DFT results

Task: estimate the HISS result for the (110) surface of HfMnIrRh (F-43m) (4.4 Å film) (remark: doubtful: it includes the strain energy of another functional's geometry).
Answer: surface energy 2.25 J/m^2

Q: What does HSE give for BaSrFe4Se8 (P4/m) (remark: not the ground state)?
A: The density of states within about 0.4 eV of the Fermi energy is 0.320 states/eV per atom, the spin polarisation near the Fermi level is 66.38 % and the largest on-site spin moment is 3.060 μ_B.

Q: What does r²SCAN+rVV10 give for the (10-11) surface of Mn3Ga4 (R-3m) (3.5 Å film)?
A: The magnetic moment is 1.59 μ_B/atom.

Task: estimate the SOGGA result for Ag$_2$Li$_3$Lu (C2/m).
Answer: atomic volume 18.4 A^3/atom

Task: estimate the HSE result for the (11$\bar{2}$0) surface of Ag$_2$Ca$_2$Ge$_2$La (R$\bar{3}$m) (6.8 Å film) (remark: doubtful: it includes the strain energy of another functional's geometry).
Answer: surface energy 0.88 J/m^2

Q: What does HSE give for a neutral Sb vacancy (site 1 of 2) in In3NPSb (Cm) (36-atom cell, from the pure elements) (remark: doubtful: it includes the strain energy of another functional's geometry)?
A: The formation enthalpy is 0.67 eV.

Q: What does PBEsol+DMFT give for CrFeV (P4/nmm)?
A: The largest persistent d-electron local moment in the paramagnet is 0.872 μ_B, the max. instantaneous d moment is 1.923 μ_B and the mass enhancement factor is 2.114.

Task: estimate the TPSS result for AsIn$_6$P$_5$ (Pm).
Answer: theoretical widest gap in the density of states around E$_F$ 0.508 eV and theoretical E$_{LUMO}$ − E$_{HOMO}$ 0.508 eV

Task: estimate the GGA-PBEsol result for the (001) surface of MoNbW (C2/m) (9.0 Å film).
Answer: work function 3.30 eV

Task: estimate the PBEsol+SOC result for V substituting for Al in Al2O3 (Pbcn) (12.5% V).
Answer: theoretical E$_{LUMO}$ − E$_{HOMO}$ 0.055 eV

Task: estimate the HSE03 result for InAl5P6 (C222).
Answer: theoretical widest gap in the density of states around E$_F$ 2.133 eV and theoretical E$_{LUMO}$ − E$_{HOMO}$ 2.133 eV

Task: estimate the r²SCAN result for the (110) surface of C$_4$Mo$_3$Ta$_3$ (P4mm) (4.4 Å film).
Answer: work function 3.56 eV